First-principles data

[LC-ωPBE] SiO2/Si0.75Ge0.25(001) strained to Si, Si dangling bond (backed by two Si and one Ge, a centre of the Pb family) near the interface, 0.9 Å into the Si0.75Ge0.25 from interface 1, total charge 0, reaction: Si• + HF → Si-F + H (remark: one path at one site in one model; the released atom ends up bonded, not free; not checked against measurements): energy of the initial state relative to the neutral dangling bond alone and HF in the gas = -0.19 eV, energy of the transition state relative to the neutral dangling bond alone and HF in the gas = 1.56 eV, reaction energy from separated reactants to separated products = 0.16 eV